Calculated properties

crystal  space group  functional  computed lowest direct band-gap energy E_dir [eV]
HgZn5Se2Te4  P3m1  PBEsol0  1.329